Relaxed structures from a DFT study of N in place of O at the 180° domain wall on (010) in polar orthorhombic (Pca21) Hf0.5Zr0.5O2

They can include metastable forms and reference structures, such as a clean host or a free molecule. Learned potentials proposed many of the starting structures, and made any amorphous part.

The defect with the wall at one place (Hf44NO175Zr44, charge -1), relaxed in r2SCAN+rVV10:
264
Lattice="5.1317 5.1459 0 -5.1317 5.1459 0 -0.1282 0.0544 54.5146" pbc="T T T"
O -3.817 6.198 0.005
O 1.315 6.198 0.005
Hf 0.081 2.513 1.181
Zr -2.445 5.22 1.205
Zr 2.687 5.22 1.206
Hf 0.081 7.659 1.18
O -0.734 0.803 2.213
O 1.83 1.894 2.172
O -0.734 5.949 2.213
O 1.83 7.04 2.171
O -0.89 3.423 2.7
O -3.457 4.421 2.748
O 1.675 4.421 2.748
O -0.89 8.569 2.7
Zr -2.585 2.741 3.813
Zr 2.546 2.741 3.813
Hf -0.021 5.022 3.83
Hf -0.021 10.168 3.83
O -1.266 1.408 4.765
O -3.848 6.361 4.759
O 1.284 6.361 4.759
O -1.266 6.554 4.765
O -1.272 3.959 5.149
O 3.86 3.959 5.148
O 1.276 3.807 5.152
O 1.276 8.953 5.151
Hf 0.004 2.435 6.122
Zr -2.561 5.328 6.13
Zr 2.571 5.328 6.13
Hf 0.005 7.581 6.122
O -0.686 0.709 7.08
O 1.868 1.951 7.055
O -0.686 5.855 7.079
O 1.868 7.097 7.055
O -0.711 3.294 7.779
O -3.288 4.513 7.804
O 1.843 4.514 7.804
O -0.711 8.44 7.778
Zr -2.58 2.757 8.78
Zr 2.552 2.758 8.78
Hf -0.015 5.004 8.786
Hf -0.015 10.15 8.786
O -1.276 1.377 9.686
O -3.858 6.389 9.684
O 1.274 6.389 9.684
O -1.276 6.522 9.686
O 1.26 3.821 10.117
O -1.289 3.944 10.115
O 3.842 3.945 10.114
O 1.26 8.967 10.117
Hf -0.009 2.428 11.065
Zr -2.575 5.333 11.075
Zr 2.556 5.332 11.075
Hf -0.01 7.574 11.064
O -0.692 0.705 12.015
O 1.864 1.955 11.989
O -0.691 5.85 12.014
O 1.861 7.099 11.991
O -0.704 3.289 12.724
O -3.282 4.515 12.747
O 1.85 4.516 12.749
O -0.706 8.434 12.722
Zr -2.579 2.752 13.726
Zr 2.553 2.753 13.728
Hf -0.014 5.007 13.73
Hf -0.017 10.15 13.73
O -1.274 1.382 14.64
O -3.858 6.38 14.63
O 1.277 6.379 14.64
O -1.271 6.528 14.638
O 1.254 3.808 15.049
O -1.294 3.958 15.046
O 3.837 3.959 15.047
O 1.254 8.95 15.044
Hf -0.022 2.442 16.016
Zr -2.588 5.318 16.03
Zr 2.543 5.319 16.039
Hf -0.018 7.584 16.022
O -0.782 0.765 17.023
O 1.788 1.916 16.965
O -0.783 5.904 17.024
O 1.783 7.056 16.994
O -0.741 3.329 17.636
O -3.33 4.47 17.645
O -0.751 8.483 17.624
O 1.805 4.481 17.664
Zr -2.521 2.709 18.68
Zr 2.594 2.698 18.656
Hf 0.009 5.05 18.686
Hf 0.018 10.192 18.667
O -3.756 6.29 19.647
O 1.359 6.295 19.721
O -1.186 6.623 19.714
O -1.191 1.452 19.754
O 1.222 3.666 19.898
O -1.348 4.101 19.89
O 3.799 4.08 19.893
O 1.212 8.819 19.893
Hf -0.041 2.562 21.114
Zr -2.697 5.205 21.107
Zr 2.492 5.175 21.075
Hf -0.077 7.712 21.086
N 1.217 1.456 22.301
O -1.341 3.625 22.316
O -3.929 4.033 22.306
O 1.201 4.129 22.303
O -1.285 6.223 22.28
O 1.216 6.646 22.301
O -1.351 8.772 22.295
O 3.738 6.22 22.351
Hf -5.126 5.205 23.506
Hf -0.051 5.182 23.547
Zr -2.659 7.691 23.502
Zr 2.518 7.709 23.541
O 1.205 3.688 24.71
O -1.346 4.095 24.723
O 3.809 4.12 24.729
O 1.219 8.84 24.719
O 1.059 1.159 24.945
O -1.488 1.491 24.922
O 1.077 6.311 24.877
O -1.475 6.605 24.88
Zr 2.431 5.064 25.94
Hf -0.154 7.874 25.926
Hf -0.136 2.718 25.951
Zr -2.714 5.064 25.962
O -1.936 8.424 26.95
O -1.925 3.291 26.963
O 0.628 4.438 26.978
O 0.629 9.575 26.992
O 0.655 1.868 27.612
O -1.899 5.86 27.634
O 3.233 5.854 27.63
O 0.656 7.01 27.585
Hf -0.095 0.182 28.601
Hf -0.093 5.329 28.592
Zr -2.662 7.597 28.589
Zr 2.464 7.593 28.581
O 1.177 3.812 29.569
O -1.372 3.962 29.564
O 3.758 3.961 29.564
O 1.177 8.955 29.572
O -1.394 1.387 29.98
O -3.973 6.386 29.981
O 1.155 6.386 29.973
O -1.391 6.533 29.98
Hf -0.104 2.764 30.885
Zr -2.667 5.014 30.89
Zr 2.462 5.016 30.891
Hf -0.103 7.908 30.887
O -1.968 3.25 31.865
O 0.585 4.481 31.89
O -1.969 8.397 31.864
O 0.585 9.627 31.891
O 0.574 1.919 32.601
O -1.978 5.814 32.626
O 3.153 5.813 32.626
O 0.577 7.063 32.6
Zr -2.67 7.581 33.542
Zr 2.462 7.581 33.543
Hf -0.104 0.195 33.552
Hf -0.104 5.341 33.553
O 1.175 3.826 34.497
O -1.374 3.945 34.494
O 3.757 3.945 34.494
O 1.175 8.971 34.497
O -1.386 1.375 34.933
O -3.968 6.395 34.93
O 1.163 6.395 34.93
O -1.386 6.521 34.932
Hf -0.1 2.767 35.829
Zr -2.667 5.008 35.834
Zr 2.465 5.008 35.834
Hf -0.1 7.913 35.828
O -1.977 3.244 36.796
O 0.577 4.486 36.821
O -1.977 8.39 36.796
O 0.577 9.632 36.821
O 0.567 1.922 37.543
O 0.567 7.068 37.543
O -1.986 5.809 37.568
O 3.145 5.809 37.568
Hf -0.103 0.195 38.497
Hf -0.103 5.341 38.497
Zr -2.669 7.578 38.487
Zr 2.463 7.578 38.487
O 1.175 3.826 39.431
O -1.375 3.943 39.428
O 3.757 3.943 39.428
O 1.175 8.972 39.431
O -1.382 1.373 39.87
O -3.964 6.396 39.866
O 1.167 6.396 39.866
O -1.382 6.519 39.869
Hf -0.099 2.766 40.771
Zr -2.665 5.007 40.777
Zr 2.467 5.007 40.777
Hf -0.099 7.913 40.771
O -1.976 3.242 41.73
O -1.976 8.388 41.73
O 0.578 4.487 41.755
O 0.578 9.633 41.755
O 0.572 1.92 42.477
O -1.982 5.809 42.502
O 3.15 5.809 42.502
O 0.572 7.066 42.477
Hf -0.098 0.194 43.439
Hf -0.099 5.34 43.438
Zr -2.664 7.579 43.431
Zr 2.467 7.579 43.43
O 1.178 3.824 44.367
O -1.372 3.944 44.364
O 3.76 3.944 44.364
O 1.178 8.97 44.367
O -1.375 1.374 44.803
O -3.957 6.394 44.799
O 1.174 6.394 44.799
O -1.375 6.52 44.803
Hf -0.092 2.765 45.714
Zr -2.658 5.008 45.722
Zr 2.473 5.008 45.722
Hf -0.092 7.911 45.714
O -1.958 3.247 46.673
O 0.596 4.481 46.698
O -1.958 8.393 46.673
O 0.596 9.627 46.698
O 0.587 1.912 47.406
O -1.967 5.816 47.431
O 3.165 5.816 47.431
O 0.587 7.058 47.406
Hf -0.097 0.188 48.379
Hf -0.097 5.333 48.379
Zr -2.663 7.585 48.373
Zr 2.469 7.585 48.373
O 1.175 3.811 49.326
O -1.373 3.958 49.324
O 3.759 3.958 49.324
O 1.175 8.957 49.326
O -1.369 1.398 49.726
O -3.952 6.369 49.722
O 1.18 6.368 49.721
O -1.37 6.544 49.726
Hf -0.073 2.747 50.668
Zr -2.64 5.026 50.685
Zr 2.492 5.026 50.685
Hf -0.073 7.893 50.668
O -1.815 3.315 51.703
O -4.383 4.382 51.747
O 0.749 4.382 51.747
O -1.815 8.461 51.703
O 0.644 1.844 52.288
O -1.919 5.854 52.325
O 3.213 5.854 52.325
O 0.644 6.99 52.288
Hf -0.145 0.119 53.324
Hf -0.145 5.265 53.324
Zr -2.746 7.682 53.305
Zr 2.386 7.681 53.306
O -1.363 1.565 54.488
O 1.165 3.78 54.485
O -1.381 4.039 54.494
O 3.75 4.039 54.494
O -1.363 6.711 54.488
O 1.165 8.926 54.484

The defect with the wall at one place (Hf44NO175Zr44, charge -1), relaxed in r2SCAN+rVV10:
264
Lattice="5.1317 5.1459 0 -5.1317 5.1459 0 -0.1282 0.0544 54.5146" pbc="T T T"
O -1.314 3.985 -0.002
O 3.817 3.985 -0.002
O -3.895 6.199 0.011
O 1.236 6.199 0.011
Hf 0.007 2.508 1.181
Zr -2.521 5.223 1.204
Zr 2.61 5.223 1.204
Hf 0.007 7.654 1.181
O 1.765 1.901 2.175
O -0.797 5.937 2.214
O 4.334 5.937 2.214
O 1.765 7.047 2.175
O -0.936 3.405 2.725
O -0.936 8.551 2.725
O -3.503 4.434 2.772
O 1.629 4.434 2.772
Zr -2.655 2.741 3.817
Zr 2.476 2.741 3.817
Hf -0.09 5.019 3.834
Hf -0.091 10.165 3.834
O -1.342 1.401 4.772
O -3.924 6.364 4.768
O 1.208 6.364 4.768
O -1.342 6.547 4.772
O 1.205 3.806 5.165
O -1.343 3.957 5.162
O 3.788 3.957 5.162
O 1.205 8.952 5.165
Hf -0.071 2.433 6.124
Zr -2.636 5.326 6.132
Zr 2.495 5.326 6.132
Hf -0.071 7.579 6.124
O 1.793 1.949 7.063
O -0.761 5.854 7.087
O 4.37 5.854 7.087
O 1.793 7.095 7.063
O -0.783 3.288 7.79
O -3.36 4.516 7.816
O 1.771 4.516 7.816
O -0.783 8.434 7.79
Zr -2.659 2.757 8.782
Zr 2.473 2.757 8.782
Hf -0.094 5 8.788
Hf -0.094 10.146 8.788
O 1.19 1.244 9.691
O -1.359 1.372 9.694
O 1.19 6.39 9.691
O -1.359 6.518 9.693
O 1.181 3.82 10.127
O -1.369 3.942 10.124
O 3.763 3.942 10.124
O 1.181 8.966 10.127
Hf -0.092 2.425 11.065
Zr -2.659 5.331 11.075
Zr 2.473 5.331 11.075
Hf -0.093 7.571 11.064
O 1.785 1.955 11.993
O -0.77 5.846 12.017
O 4.361 5.846 12.017
O 1.782 7.099 11.994
O -0.786 3.28 12.735
O -0.787 8.426 12.735
O -3.365 4.519 12.759
O 1.768 4.519 12.761
Zr -2.674 2.756 13.726
Zr 2.459 2.756 13.729
Hf -0.107 4.999 13.731
Hf -0.11 10.143 13.732
O 1.175 1.241 14.624
O -1.374 1.371 14.631
O 1.177 6.387 14.632
O -1.371 6.517 14.633
O 1.162 3.818 15.062
O -1.387 3.944 15.058
O 3.744 3.943 15.062
O 1.161 8.961 15.061
Hf -0.112 2.428 16.004
Zr -2.678 5.328 16.02
Zr 2.452 5.33 16.026
Hf -0.109 7.57 16.014
O 1.751 1.948 16.929
O 1.75 7.09 16.95
O -0.816 5.858 16.979
O 4.321 5.86 16.97
O -0.816 3.288 17.658
O -3.4 4.504 17.682
O 1.73 4.511 17.693
O -0.82 8.437 17.661
Zr 2.445 2.749 18.66
Zr -2.667 2.758 18.681
Hf -0.128 5 18.684
Hf -0.118 10.151 18.667
O -1.369 1.373 19.64
O -3.952 6.382 19.567
O 1.175 6.377 19.617
O -1.374 6.543 19.631
O 1.132 3.771 19.984
O -1.423 3.991 19.958
O 3.71 3.988 19.964
O 1.129 8.928 19.98
Hf -0.121 2.424 21.011
Zr -2.736 5.346 21.012
Zr 2.408 5.303 20.981
Hf -0.149 7.606 20.976
O -1.131 6.088 22.139
O 1.378 6.838 22.118
N 1.336 1.606 22.189
O 3.877 6.121 22.201
O -0.902 3.5 22.496
O -3.457 4.227 22.508
O 1.647 4.316 22.517
O -0.907 8.657 22.478
Zr -2.498 2.605 23.517
Hf -5.02 5.163 23.483
Zr -2.548 7.754 23.493
Hf 0.031 5.114 23.55
O 1.362 6.237 24.709
O -1.198 6.65 24.722
O -1.197 1.525 24.76
O 1.33 3.628 24.823
O -1.214 4.114 24.84
O 3.956 4.147 24.833
O -3.791 6.233 24.8
O 1.357 8.769 24.831
Hf 0.024 2.592 25.992
Zr -2.553 5.146 25.999
Zr 2.602 5.158 25.958
Hf 0.005 7.757 25.955
O 1.303 4.145 27.245
O 1.21 1.543 27.323
O -1.251 3.604 27.263
O -3.837 4.143 27.263
O -1.339 6.21 27.303
O 3.79 6.205 27.311
O 1.212 6.693 27.273
O -1.252 8.752 27.254
Zr -2.577 2.571 28.466
Hf -5.128 5.181 28.473
Hf 0.01 5.174 28.452
Zr -2.559 7.73 28.472
O 1.235 3.673 29.656
O -1.316 4.113 29.662
O 3.811 4.112 29.665
O 1.234 8.817 29.663
O 1.082 6.291 29.838
O -1.476 1.488 29.873
O -4.056 6.288 29.867
O -1.475 6.636 29.874
Hf -0.123 2.719 30.885
Zr -2.693 5.064 30.897
Zr 2.432 5.068 30.898
Hf -0.123 7.864 30.889
O -1.908 3.292 31.907
O 0.644 4.433 31.929
O -1.91 8.439 31.907
O 0.646 9.575 31.935
O 0.67 1.864 32.545
O 0.678 7.003 32.536
O -1.886 5.861 32.579
O 3.244 5.859 32.579
Hf -0.085 0.181 33.542
Hf -0.085 5.326 33.542
Zr -2.653 7.597 33.529
Zr 2.48 7.597 33.53
O 1.183 3.81 34.515
O -1.365 3.963 34.512
O 3.766 3.964 34.512
O 1.184 8.955 34.516
O -1.386 1.388 34.925
O -3.968 6.387 34.923
O 1.163 6.387 34.92
O -1.385 6.533 34.924
Hf -0.098 2.763 35.832
Zr -2.664 5.015 35.836
Zr 2.467 5.015 35.836
Hf -0.099 7.909 35.832
O -1.966 3.25 36.811
O 0.587 4.482 36.836
O -1.967 8.396 36.81
O 0.587 9.628 36.836
O 0.573 1.918 37.547
O 0.574 7.063 37.546
O -1.981 5.815 37.571
O 3.151 5.814 37.571
Hf -0.109 0.194 38.498
Hf -0.108 5.34 38.498
Zr -2.675 7.582 38.487
Zr 2.457 7.582 38.487
O 1.168 3.825 39.443
O -1.382 3.946 39.439
O 3.75 3.946 39.439
O 1.168 8.971 39.443
O -1.394 1.375 39.878
O -3.976 6.395 39.875
O 1.156 6.395 39.875
O -1.394 6.521 39.878
Hf -0.11 2.767 40.774
Zr -2.676 5.008 40.779
Zr 2.456 5.008 40.779
Hf -0.11 7.913 40.774
O -1.987 3.244 41.742
O -1.987 8.39 41.742
O 0.567 4.485 41.768
O 0.566 9.631 41.768
O 0.552 1.92 42.487
O -2.001 5.81 42.512
O 3.13 5.81 42.512
O 0.552 7.066 42.487
Hf -0.123 0.194 43.441
Hf -0.123 5.34 43.441
Zr -2.689 7.58 43.432
Zr 2.443 7.58 43.432
O 1.153 3.823 44.379
O -1.397 3.945 44.376
O 3.735 3.945 44.376
O 1.153 8.969 44.379
O -1.404 1.375 44.813
O -3.986 6.393 44.81
O 1.145 6.393 44.81
O -1.405 6.521 44.813
Hf -0.121 2.765 45.717
Zr -2.687 5.008 45.724
Zr 2.444 5.008 45.724
Hf -0.121 7.911 45.717
O -1.986 3.249 46.687
O 0.568 4.478 46.712
O -1.986 8.395 46.687
O 0.568 9.624 46.712
O 0.549 1.911 47.416
O -2.005 5.816 47.441
O 3.126 5.816 47.441
O 0.549 7.057 47.416
Hf -0.141 0.186 48.382
Hf -0.141 5.332 48.382
Zr -2.707 7.585 48.374
Zr 2.425 7.585 48.374
O 1.131 3.809 49.34
O -1.417 3.959 49.337
O 3.715 3.958 49.337
O 1.131 8.955 49.34
O -1.419 1.4 49.736
O -4.001 6.365 49.731
O 1.131 6.365 49.731
O -1.419 6.546 49.736
Hf -0.121 2.747 50.671
Zr -2.688 5.025 50.688
Zr 2.444 5.024 50.688
Hf -0.121 7.893 50.671
O -1.847 3.326 51.726
O -1.846 8.472 51.726
O -4.413 4.366 51.773
O 0.718 4.366 51.773
O 0.587 1.832 52.292
O -1.976 5.861 52.33
O 3.156 5.861 52.33
O 0.587 6.978 52.292
Zr 2.315 2.54 53.303
Hf -0.214 5.259 53.325
Hf 4.918 5.259 53.325
Zr 2.315 7.686 53.303
O -1.441 1.566 54.493
O 1.104 3.78 54.503
O -1.441 6.711 54.493
O 1.104 8.926 54.503

The defect with the wall at one place (Hf44NO175Zr44, charge -1), relaxed in r2SCAN+rVV10:
264
Lattice="5.1317 5.1459 0 -5.1317 5.1459 0 -0.1282 0.0544 54.5146" pbc="T T T"
O -3.876 6.198 0.015
O 1.256 6.198 0.015
Hf 0.021 2.512 1.189
Zr -2.504 5.221 1.214
Zr 2.627 5.221 1.214
Hf 0.021 7.658 1.189
O -0.791 0.801 2.221
O 1.772 1.895 2.181
O -0.791 5.947 2.221
O 1.772 7.041 2.181
O -0.946 3.42 2.714
O -0.945 8.565 2.714
O -3.512 4.424 2.762
O 1.62 4.424 2.763
Zr -2.647 2.741 3.822
Zr 2.485 2.741 3.822
Hf -0.082 5.021 3.839
Hf -0.082 10.167 3.84
O -1.33 1.407 4.775
O -3.912 6.362 4.77
O 1.22 6.362 4.77
O -1.33 6.553 4.775
O 1.214 3.807 5.163
O -1.335 3.959 5.16
O 3.797 3.959 5.16
O 1.214 8.953 5.163
Hf -0.06 2.435 6.131
Zr -2.625 5.327 6.139
Zr 2.507 5.328 6.139
Hf -0.06 7.581 6.131
O 1.803 1.951 7.065
O -0.751 5.855 7.09
O 4.381 5.856 7.09
O 1.803 7.097 7.065
O -0.777 3.293 7.79
O -3.355 4.515 7.816
O 1.777 4.515 7.816
O -0.777 8.439 7.79
Zr -2.649 2.759 8.79
Zr 2.482 2.759 8.789
Hf -0.084 5.003 8.796
Hf -0.084 10.149 8.796
O 1.202 1.245 9.693
O -1.347 1.375 9.695
O 1.202 6.391 9.692
O -1.347 6.521 9.695
O 1.19 3.823 10.129
O -1.359 3.943 10.126
O 3.772 3.943 10.126
O 1.19 8.969 10.129
Hf -0.08 2.427 11.073
Zr -2.647 5.335 11.083
Zr 2.485 5.334 11.083
Hf -0.081 7.573 11.072
O 1.801 1.96 11.993
O -0.754 5.845 12.017
O 4.377 5.845 12.018
O 1.799 7.105 11.993
O -0.774 3.284 12.738
O -0.775 8.429 12.738
O -3.354 4.521 12.763
O 1.78 4.522 12.764
Zr -2.664 2.761 13.735
Zr 2.469 2.76 13.737
Hf -0.098 5.001 13.74
Hf -0.099 10.145 13.741
O 1.188 1.247 14.623
O -1.362 1.371 14.627
O 1.188 6.395 14.628
O -1.36 6.517 14.627
O 1.172 3.828 15.069
O -1.377 3.939 15.064
O 3.755 3.939 15.068
O 1.173 8.97 15.068
Hf -0.095 2.425 16.01
Zr -2.662 5.335 16.026
Zr 2.468 5.338 16.028
Hf -0.094 7.569 16.018
O 1.799 1.967 16.914
O -0.764 5.836 16.945
O 4.369 5.839 16.944
O 1.791 7.106 16.934
O -0.791 3.277 17.672
O -3.373 4.516 17.7
O 1.766 4.523 17.707
O -0.796 8.419 17.681
Zr -2.677 2.772 18.693
Zr 2.438 2.759 18.68
Hf -0.126 4.991 18.683
Hf -0.128 10.138 18.675
O 1.144 1.26 19.498
O 1.153 6.416 19.561
O -1.385 6.503 19.55
O 3.736 6.49 19.568
O -1.389 3.929 20
O 1.147 3.853 20.006
O 3.728 3.93 20.018
O 1.14 8.989 20.023
Zr 2.432 5.34 20.943
Hf -0.131 7.572 20.935
Hf -0.079 2.403 20.964
Zr -2.693 5.383 20.962
N 1.779 1.955 21.861
O -0.733 5.828 21.885
O 4.3 5.84 21.918
O 1.764 7.113 21.866
O -0.785 3.281 22.639
O -3.344 4.502 22.677
O 1.797 4.575 22.685
O -0.725 8.415 22.655
Zr 2.473 2.739 23.532
Zr -2.654 2.754 23.573
Hf -0.083 4.998 23.592
Hf -0.069 10.156 23.585
O 1.187 6.396 24.546
O -1.356 6.511 24.542
O -1.357 1.38 24.552
O -3.946 6.375 24.581
O 1.192 3.807 24.962
O -1.351 3.956 24.963
O 3.81 3.983 24.972
O 1.213 8.944 24.973
Hf -0.09 2.44 25.867
Zr -2.652 5.321 25.878
Zr 2.477 5.317 25.864
Hf -0.097 7.591 25.857
O 1.664 1.875 26.936
O 1.663 7.02 26.922
O -0.895 5.953 26.962
O 4.226 5.958 26.975
O -0.76 3.351 27.535
O -0.757 8.492 27.536
O -3.334 4.476 27.567
O 1.799 4.476 27.56
Zr -2.534 2.694 28.488
Hf 0.019 5.061 28.509
Zr -2.532 7.846 28.494
Hf 0.017 10.207 28.511
O -3.823 6.294 29.64
O 1.31 6.293 29.636
O -1.24 6.614 29.647
O -1.242 1.469 29.651
O 1.266 3.662 29.797
O -1.284 4.094 29.806
O 3.847 4.095 29.807
O 1.267 8.804 29.798
Hf -0.057 2.571 30.918
Zr -2.628 5.191 30.917
Zr 2.503 5.194 30.919
Hf -0.056 7.716 30.919
O 1.198 1.544 32.203
O -1.273 3.604 32.219
O -3.856 4.155 32.214
O 1.275 4.155 32.214
O -1.355 6.214 32.212
O 3.776 6.214 32.215
O 1.199 6.69 32.201
O -1.272 8.75 32.219
Zr -2.609 2.588 33.417
Hf -5.176 5.17 33.412
Hf -0.045 5.17 33.412
Zr -2.609 7.734 33.417
O 1.187 3.666 34.602
O -1.366 4.113 34.608
O 3.766 4.114 34.608
O 1.187 8.812 34.602
O -1.5 1.484 34.791
O -4.079 6.29 34.772
O 1.053 6.29 34.77
O -1.499 6.629 34.79
Hf -0.162 2.711 35.836
Zr -2.74 5.068 35.848
Zr 2.392 5.068 35.847
Hf -0.163 7.857 35.835
O -1.946 3.288 36.842
O -1.947 8.434 36.841
O 0.608 4.427 36.868
O 0.608 9.572 36.868
O 0.661 1.848 37.466
O -1.901 5.864 37.505
O 3.231 5.864 37.505
O 0.661 6.994 37.466
Hf -0.109 0.177 38.489
Hf -0.109 5.323 38.489
Zr -2.676 7.594 38.478
Zr 2.455 7.594 38.478
O 1.155 3.804 39.449
O -1.394 3.962 39.446
O 3.738 3.962 39.446
O 1.155 8.95 39.449
O -1.406 1.384 39.857
O -3.989 6.384 39.854
O 1.143 6.384 39.854
O -1.406 6.53 39.857
Hf -0.122 2.76 40.779
Zr -2.689 5.012 40.784
Zr 2.443 5.012 40.784
Hf -0.122 7.907 40.779
O -1.99 3.246 41.744
O -1.99 8.392 41.744
O 0.564 4.481 41.77
O 0.564 9.627 41.77
O 0.561 1.912 42.478
O -1.993 5.815 42.503
O 3.138 5.815 42.503
O 0.561 7.058 42.478
Hf -0.123 0.191 43.445
Hf -0.123 5.337 43.444
Zr -2.689 7.58 43.436
Zr 2.442 7.58 43.436
O 1.15 3.82 44.378
O -1.4 3.946 44.376
O 3.732 3.946 44.376
O 1.15 8.966 44.378
O -1.404 1.375 44.81
O -3.987 6.392 44.807
O 1.145 6.392 44.807
O -1.405 6.521 44.81
Hf -0.123 2.764 45.722
Zr -2.689 5.008 45.73
Zr 2.443 5.008 45.73
Hf -0.123 7.909 45.722
O -1.988 3.247 46.685
O 0.567 4.478 46.711
O -1.988 8.393 46.686
O 0.566 9.624 46.711
O 0.553 1.909 47.415
O -2.001 5.817 47.439
O 3.131 5.817 47.439
O 0.553 7.055 47.414
Hf -0.136 0.186 48.387
Hf -0.136 5.332 48.387
Zr -2.703 7.585 48.38
Zr 2.429 7.585 48.38
O 1.134 3.808 49.338
O -1.414 3.958 49.336
O 3.718 3.958 49.336
O 1.134 8.954 49.338
O -1.412 1.398 49.736
O -3.995 6.366 49.732
O 1.137 6.366 49.731
O -1.412 6.544 49.735
Hf -0.117 2.747 50.676
Zr -2.684 5.025 50.694
Zr 2.448 5.024 50.694
Hf -0.117 7.892 50.677
O -1.852 3.319 51.719
O -1.852 8.465 51.719
O -4.42 4.375 51.765
O 0.712 4.375 51.765
O 0.596 1.838 52.296
O -1.967 5.857 52.333
O 3.165 5.857 52.333
O 0.596 6.984 52.296
Zr 2.33 2.538 53.312
Hf -0.2 5.262 53.332
Hf 4.932 5.262 53.332
Zr 2.33 7.683 53.312
O -1.421 1.565 54.497
O 1.111 3.779 54.498
O -1.436 4.04 54.507
O 3.696 4.04 54.507
O -1.422 6.711 54.497
O 1.111 8.925 54.498
